Calculated properties

We ran MS2 on AlGaIn2N4 (space group #156) and found that its m_e* is 0.09 m0.

When Ta3SbO10 (space group Pmm2) is calculated with PBE+U, the m_e* is 0.59 m0.

We ran mBJ on AlInO3 (space group #155) and found that its m_e* is 0.35 m0.

When HfGeO4 (space group I-4m2) is calculated with DFT (LDA), the m_e* is 0.51 m0.